DFT results

formula  space group  case  theory  density of states within about 0.4 eV of the Fermi level [states/eV per atom]
orthorhombic TaW3S8  #25  Bi_W defect (site 3 of 3), 1 in every 6 substituted  LDA  0.373